IrNaCs$_{2}$Cl$_{6}$ (space group Fm-3m), +1.6% uniaxial strain along [110], other dimensions held; r2SCAN meta-GGA; E$_{strained}$ − E$_{unstrained}$ 0.901 meV atom⁻¹; uniaxial stress (tension positive) 0.635 GPa
AlB$_{2}$P$_{2}$As (space group I-4m2), +2% biaxial strain in the (001) plane, other dimensions held; r²SCAN-L; E$_{strained}$ − E$_{unstrained}$ 9.887 meV atom⁻¹; mean in-plane stress σ$_{∥}$ (positive = tensile) 5.208 GPa